Y2AuGa7 [P4mm] by r2SCAN meta-GGA -> Y 4d orbital occupancy per atom 2.0, yttrium 4d band centre (filled states only, Fermi level at zero) -2.90 eV, Au 5d orbital occupancy per atom 9.5, gold 5d band centre (filled states only, Fermi level at zero) -5.99 eV, Ga 4s orbital occupancy per atom 1.0, gallium 4s band centre (filled states only, Fermi level at zero) -7.31 eV
AgB2PO6 [C2/c] by r2SCAN+rVV10 -> O 2p orbital occupancy per atom 5.0, occupied O 2p band center relative to the valence band maximum -4.53 eV
Na2V(SO4)F3 [P-1] by r2SCAN+U -> V 3d orbital occupancy per atom 3.0, occupied V 3d band center relative to the valence band maximum -2.33 eV, S 3p orbital occupancy per atom 1.2, occupied S 3p band center relative to the valence band maximum -7.53 eV, O 2p orbital occupancy per atom 4.9, occupied O 2p band center relative to the valence band maximum -4.26 eV
ScZn2Ga3 [Cmmm] by r2SCAN meta-GGA -> Sc 3d orbital occupancy per atom 2.2, scandium 3d band centre (filled states only, Fermi level at zero) -2.06 eV, Zn 3d orbital occupancy per atom 9.9, zinc 3d band centre (filled states only, Fermi level at zero) -7.84 eV, Ga 4s orbital occupancy per atom 1.3, gallium 4s band centre (filled states only, Fermi level at zero) -6.47 eV
Zr3Fe4Ge2Si2 [Immm] by r2SCAN meta-GGA -> Zr 4d orbital occupancy per atom 3.2, zirconium 4d band centre (filled states only, Fermi level at zero) -2.52 eV, Fe 3d orbital occupancy per atom 6.8, iron 3d band centre (filled states only, Fermi level at zero) -2.53 eV, Ge 4s orbital occupancy per atom 1.3, germanium 4s band centre (filled states only, Fermi level at zero) -9.38 eV
Hg3AsS4Br [P63mc] by r2SCAN meta-GGA -> Hg 5d orbital occupancy per atom 9.9, occupied Hg 5d band center relative to the valence band maximum -6.12 eV, As 4s orbital occupancy per atom 1.8, occupied As 4s band center relative to the valence band maximum -10.13 eV, As 4p orbital occupancy per atom 2.7, S 3p orbital occupancy per atom 4.7
Sc2Pd3Si4 [Cmce] by r2SCAN meta-GGA -> Sc 3d orbital occupancy per atom 2.0, scandium 3d band centre (filled states only, Fermi level at zero) -2.19 eV, Pd 4d orbital occupancy per atom 9.2, palladium 4d band centre (filled states only, Fermi level at zero) -4.53 eV, Si 3p orbital occupancy per atom 2.9, silicon 3p band centre (filled states only, Fermi level at zero) -3.96 eV
La2OI3 [C2/m] by r2SCAN+rVV10 -> I 5p orbital occupancy per atom 5.2, occupied I 5p band center relative to the valence band maximum -3.69 eV
Li2AgIrF8 [Cmmm] by r2SCAN meta-GGA -> Ag 4d orbital occupancy per atom 9.4, occupied Ag 4d band center relative to the valence band maximum -2.73 eV, Ir 5d orbital occupancy per atom 6.4, occupied Ir 5d band center relative to the valence band maximum -3.62 eV, F 2p orbital occupancy per atom 5.6, occupied F 2p band center relative to the valence band maximum -4.44 eV
Na2PSe2S [C2/m] by r2SCAN+rVV10 -> P 3p orbital occupancy per atom 3.0, Se 4p orbital occupancy per atom 4.7, occupied Se 4p band center relative to the valence band maximum -1.85 eV, S 3p orbital occupancy per atom 4.8, occupied S 3p band center relative to the valence band maximum -2.51 eV
SrLa4Al4TiO15 [Pmma] by r2SCAN meta-GGA -> Ti 3d orbital occupancy per atom 2.0, occupied Ti 3d band center relative to the valence band maximum -3.64 eV, O 2p orbital occupancy per atom 5.0, occupied O 2p band center relative to the valence band maximum -2.27 eV
SrNi9Zn4 [I4/mcm] by r2SCAN meta-GGA -> Ni 3d orbital occupancy per atom 9.0, nickel 3d band centre (filled states only, Fermi level at zero) -1.75 eV, Zn 3d orbital occupancy per atom 10, zinc 3d band centre (filled states only, Fermi level at zero) -7.24 eV
Y2Ni2Te [P-6m2] by r2SCAN meta-GGA -> Te 5p orbital occupancy per atom 4.6, tellurium 5p band centre (filled states only, Fermi level at zero) -3.33 eV
TlFeF3 [Cmmm] by r2SCAN+U -> Tl 6s orbital occupancy per atom 1.9, occupied Tl 6s band center relative to the valence band maximum -3.79 eV, Tl 6p orbital occupancy per atom 0.5, occupied Tl 6p band center relative to the valence band maximum -5.23 eV, Fe 3d orbital occupancy per atom 6.1, occupied Fe 3d band center relative to the valence band maximum -3.36 eV
K2BaPu2O7 [I4/mmm] by r2SCAN+U -> K 3p orbital occupancy per atom 6.0, occupied K 3p band center relative to the valence band maximum -12.65 eV, Ba 5p orbital occupancy per atom 5.9, occupied Ba 5p band center relative to the valence band maximum -11.43 eV, Pu 6d orbital occupancy per atom 1.6, occupied Pu 6d band center relative to the valence band maximum -3.31 eV
BaMgPd2Ga2 [P-3m1] by r2SCAN meta-GGA -> Ga 4p orbital occupancy per atom 2.6, gallium 4p band centre (filled states only, Fermi level at zero) -2.28 eV